Calculated properties

When the (0001) surface of Hf10C6As5 (space group P-6m2) is calculated with r2SCAN, the vacuum work function is 5.13 eV. When the (101) surface of Pt2PbSb (space group Pmmn) is calculated with PBEsol, the γ_surf is 0.77 J m⁻².